| Compound | Space group | System | Theory | Remark | Result |
|---|---|---|---|---|---|
| βII-Li2MnSiO4 | - | neutral point defect Vac_{O} (site 3 of 3), 32-atom host supercell | AM05+U | - | net magnetic moment of the simulation cell (spin only) 20 μB; maximum site-projected spin moment 4.629 μB |
| KInGe2O6 | C2/c | P substituting for O (site 2 of 3), 1 in 24 | GGA-PBEsol | - | net magnetic moment of the simulation cell (spin only) 1 μB; maximum site-projected spin moment 0.398 μB |
| ordered Mg0.5Cd0.25Zn0.25Se | I-42m | point defect As_{Se}, sublattice concentration 1/16 | GGA-PBEsol | doubtful | net magnetic moment of the simulation cell (spin only) 0.333 μB; maximum site-projected spin moment 0.107 μB |
| Ti2S3 | R-3 | point defect Co_{Ti} (site 2 of 3), sublattice concentration 1/12 | GGA-PBEsol | doubtful | net magnetic moment of the simulation cell (spin only) 1.812 μB |
| VNbO4 | C2/c | Ni substituting for V, 1 in 4 | r2SCAN+rVV10 | - | net magnetic moment of the simulation cell (spin only) 7 μB; maximum site-projected spin moment 1.648 μB |
| CuMoO4-III | - | point defect Re_{Cu}, sublattice concentration 1/4 | r2SCAN+rVV10 | not the ground state; doubtful: the run may have ended in a false, metastable or unconverged electronic or spin state | net magnetic moment of the simulation cell (spin only) 3.997 μB; maximum site-projected spin moment 1.447 μB |
| La2H2Cl3I | P3m1 | neutral Cl interstitial, 32-atom cell | rVV10 | - | net magnetic moment of the simulation cell (spin only) 1 μB; maximum site-projected spin moment 0.369 μB |
| Cu2O | Pn-3m | point defect Sb_{Cu}, sublattice concentration 1/16 | HLE17 | doubtful | net magnetic moment of the simulation cell (spin only) 1.999 μB |